Simulation summary

WC predicts that orthorhombic Co10NiPtAl4 in Imm2 has a magnetic moment of 0.80 μ_B/atom. r2SCAN+rVV10 gives monoclinic TaCr2Mo8 in C2/m a mean density of states in a window of roughly ±0.4 eV centred on E_F of 0.591 states/eV per atom. PET-OMat-S (machine-learned potential) predicts that ZrTiZnGa in I-4m2 (-3.6% biaxial strain in the (001) plane) has a volume per atom of 16.7 A^3/atom. r2SCAN gives cubic triiron silicide (Fe3Si) in Fm-3m (uniaxially strained by -1.2% along [001]) a magnetic moment of 1.70 μ_B/atom. In the lab, unstrained Fe3Si (DO3, Fm-3m) shows a saturation moment per atom of 1.2 μB (extrapolated to 0 K). vdW-DF2 gives monoclinic InGaCl6 in C2 a m_e* of 0.52 m0. LDA predicts that rhombohedral KLiTlSb in R3m (remark: doubtful: the gap is so narrow that the bands may be crossed or inverted) has a calculated minimum direct band gap of 1.025 eV. PBEsol+U gives NiPtF6 in R-3 a largest local magnetic moment (spin contribution) of 1.849 μB. RPA@r2SCAN predicts that rhombohedral HfAlS2 in R-3m has a heat of formation of -1.15 eV per atom. PET-OMat-S (machine-learned potential) gives orthorhombic Ta3SnSi in Cmmm (remark: without LO-TO splitting) a top zone-centre optical mode of 424 cm⁻¹. rSCAN predicts that Sr2GeS3 in C2/c has a median energy of optical excitations of 5.127 eV. PBEsol+D3 gives C2H6S2 in P212121 (+1.5% shear strain between [100] and [010]) a calculated E_gap of 3.93 eV. HSEsol predicts that tetragonal LiSr2AuO4 in P4/mmm (ε_biax = +2% in the (001) plane, all other strains zero) has a calculated E_gap of 2.88 eV.